r²SCAN-D4//PBE0-D3(BJ) run on gas-phase reaction In(NCO)3 → In(NCO)2 + NCO (remark: not checked against measurements) finished: bond dissociation enthalpy at 298 K = 320.7 kJ/mol